Computed values

Within r2SCAN+rVV10, Cs2KLiSe2 (Ibam, #72) is found to have a volume of 33.6 Å³/atom.
Within DFT-r2SCAN, LaPt2O4 (I41/a) is found to have a resistivity times mean free path along worst axis of 122 ×10⁻¹⁶ Ω m².
Mg3Pt2AuGa3 (P-62m, #189) was studied in DFT-r2SCAN, where its width of hyperbolic range equals 0.00 eV and its mean interband ε2 from 800 to 2500 nm equals 48.
Sc4ZrZn (P4/mmm, #123) was studied in DFT-r2SCAN, where its computed band gap equals 0.00 eV.